Simulation summary

OH-terminated amorphous HfO2 (6.7 OH nm⁻²), reaction O-H* + Hf(NMe2)4 → O-Hf(NMe2)3* + HNMe2 (Hf(NMe2)4 = tetrakis(dimethylamido)hafnium) at a full inhibitor layer of pivalic acid (bound by tBuCOOH + OH* → C5H9O2* + H2O; 3.3 per nm²), 1.19 nm² cell, gas at 10 Pa by transition-state theory on rev-vdW-DF2//r²SCAN+rVV10 (remark: not checked against measurements; a surface atom is drawn up, over an unknown barrier; an unconfirmed saddle; one patch of a glass that a learned potential made; with estimated vibrations) -> Arrhenius activation energy referenced to the adsorbed state at 250 °C 2.48 eV, log10[k(250 °C)/s⁻¹] for the adsorbed precursor state reacting -14.0, log10 of the reverse rate constant in s⁻¹ at 250 °C 7.9, log10 of the reaction probability per impingement at T = 250 °C -28.9
clean NiSi(010) (Pnma setting, b the shortest axis), Cl atom (bonded to Si of the surface) of reacted SiCl4 (split into Cl3Si (on Ni and Si) and Cl (on Si)), coverage 0.89 per nm² by r²SCAN on r²SCAN+rVV10 geometries (remark: the thin slab distorts; the surface is metastable, as it has a lower form; other products may be lower) -> Cl Bader charge (ground state) -0.76 e, Cl Bader charge (core-hole state, incl. hole charge) -0.08 e, screening electrons gained by the adsorbate with the core hole (Bader count, which overstates charge transfer) 0.40
the gas-phase ion-pair formation e⁻ + SiEtCl2 → SiCl2⁻ + C2H5⁺ + e⁻ by B2GP-PLYP-D3(BJ)//ωB97X-D3(BJ) (remark: not checked against measurements) -> thermochemical reaction threshold ΔE(0 K) 8.83 eV
bare wurtzite ZnO(10-10), recoil ejection of O from the surface, kick along the outward normal to the O atom, which has 3 O-Zn bonds to the surface and is outermost, 1.34 nm² cell at 0 K, one trajectory after a recoil of 7.07 eV by r²SCAN molecular dynamics -> potential energy change at 5.95 fs 0.92 eV, potential energy change at 12.71 fs 2.99 eV, potential energy change at 19.88 fs 4.55 eV, potential energy change at 30.82 fs 5.16 eV, potential energy change at 43.82 fs 5.53 eV, potential energy change at 61.75 fs 5.78 eV